Calculated properties

ordered In0.25Al0.75As (space group P-43m, No. 215), H_As, atomically ordered alloy
functional: DD-RSH-CAM
(0/2+) level relative to the valence band maximum: 0.75 eV
(0/2+) level's depth below the conduction band minimum: 1.51 eV

hafnon (hafnium(IV) silicate), Pd_Si
functional: r2SCAN with HSE06 band edges
remark: less sure for a partly filled d or f shell; an unsure finite-size correction; the host's gap may be too narrow
(4-/3-) level relative to the valence band maximum: 5.73 eV
(4-/3-) level's depth below the conduction band minimum: 1.51 eV